First-principles data

Within PBEsol, MgZn2Ge3 [Cmmm] (remark: without LO-TO splitting) is found to have an ω_max(Γ) of 222 cm^-1.
CaB2SiO6 [R-3] was studied in PBEsol, where its elastic stiffness c33 equals 168.7 GPa, its elastic stiffness c44 equals 51.83 GPa, its Poisson's ratio from the Hill-averaged bulk and shear moduli equals 0.272, its polycrystalline longitudinal sound velocity equals 8.821 km/s, its polycrystalline transverse sound velocity equals 4.935 km/s and its θ_D^el equals 774.2 K.
Hg3MgSeTe3 [Pmm2] was studied in PBEsol, where its bulk modulus equals 42 GPa.
BaSrGa4O8 [F-43m] was studied in HSE06 (remark: doubtful: it includes the strain energy of another functional's geometry), where its enthalpy of mixing ΔH_mix from the Fd-3m end members SrGa2O4 and BaGa2O4 equals 5.969 meV/atom.
ZrNbAs [P4/nmm] was studied in PBEsol (remark: without LO-TO splitting), where its ω_max(Γ) equals 281 cm^-1.
Within rSCAN, SrPbSe2 [P4/mmm] is found to have a direction-averaged hole mass m_h (harmonic mean) of 0.163 m_0.
Li4Cl3Br [Pm-3m] (+1.2% biaxial strain in the (001) plane) was studied in HSE06, where its V/N equals 18.0 Å3/atom.
Within HISS, CdHg6Te7 [R3m] is found to have a V/N of 34.6 Å3/atom.
Experimentally, unstrained BaO2 (I4/mmm) has a refractive index of 1.85 (at 589 nm, greatest principal value). CaC2-type barium peroxide (-0.75% uniaxial strain along [001]) was studied in r2SCAN+D3(BJ)-ATM, where its lowest ω_opt(Γ) (< 0 if imaginary) equals 171.2 cm^-1, its direction-averaged optical dielectric constant equals 3.381, its isotropically averaged refractive index n(λ → ∞) equals 1.839 and its n_e − n_o equals 0.087.
Cd2Hg3SSeTe3 [Cm] was studied in TPSS (remark: doubtful: it includes the strain energy of another functional's geometry), where its ΔE_f equals -0.26 eV atom⁻¹.
Within SevenNet-l3i5 (machine-learned potential), LaTiNi2Zn [I-4m2] is found to have a V/N of 17.6 Å3/atom.
MgMoAu2 [P4/mmm] was studied in HSE06, where its average band velocity magnitude at E_F equals 8.306 10⁵ m/s.
Li2SnO3 [Cmmm] was studied in WC, where its calculated band gap E_g equals 1.89 eV.
Within PBEsol, InMnP [P4/nmm] (on the lattice of MgMnP) is found to have a lowest ω_opt(Γ) (< 0 if imaginary) of -82.21 cm^-1.
Within HSE06, MgCd3S2Se2 [Pm] is found to have a V/N of 26.5 Å3/atom.
Within HSE06, Y2B [R-3m] (on the lattice of Y2C) (remark: without LO-TO splitting) is found to have an ω_max(Γ) of 458 cm^-1.
Within HSE06, K5CuSbAs [R3m] is found to have a V/N of 33.9 Å3/atom.
Within rMGGAC, SnC [P42/mnm] (-0.5% uniaxial strain along [001]) (remark: doubtful: the run may have ended in a false, metastable or unconverged electronic or spin state) is found to have a calculated band gap E_g of 1.62 eV.
Within BEEF-vdW, TaNbMo6 [P4/mmm] is found to have a V/N of 16.4 Å3/atom.
Hf3S4Se2 [P31m] was studied in LDA, where its V/N equals 21.6 Å3/atom.
Within HSE06+BSE, Mg6CdO7 [I4/mmm] is found to have a binding energy of the lowest Q = 0 exciton of 0.529 eV, an energy of the first bright exciton of 4.117 eV and a refractive index at λ = 589 nm from the Bethe–Salpeter equation of 1.849.
Within HSE06, Al5B2P2As5 [R3m] is found to have a calculated smallest valence-to-conduction band gap at the same k-point of 1.035 eV and a direction-averaged hole mass m_h (harmonic mean) of 0.325 m_0.
VCo2Zn [P4/mmm] was studied in OFR2, where its V/N equals 11.4 Å3/atom.
Cd4STe3 [P3m1] was studied in PBEsol, where its V/N equals 31.7 Å3/atom.
MgCdSeTe [R3m] was studied in WC, where its calculated band gap E_g equals 0.88 eV.
Within AM05, Y2CoNiIn4 [Amm2] is found to have a ΔE_f of -0.37 eV atom⁻¹.
Ti4Ru3Cu [Pmmm] was studied in r2SCAN, where its ΔE_f equals -0.63 eV atom⁻¹.
Within r2SCAN, Sc2SbSe [P4/mmm] is found to have a crystallographic density D_x of 5.230 g cm⁻³, a mean nearest-neighbor separation of 2.844 Å, an a-axis length of 4.028 Å, a cell length c of 5.688 Å and an average distance from the Sc site to its 6 nearest neighbors of 2.847 Å.
InClBr2 [P1] was studied in HSE06+D3(BJ), where its calculated band gap E_g equals 3.97 eV.
Within r2SCAN+D3(BJ), yttrium niobate [Cmcm] is found to have a ΔE_f of -3.29 eV atom⁻¹.
Al3GaSe6 [Cm] was studied in HSE06, where its calculated band gap E_g equals 2.97 eV.
BaVZnF6 [P312] was studied in PBEsol, where its V/N equals 15.6 Å3/atom.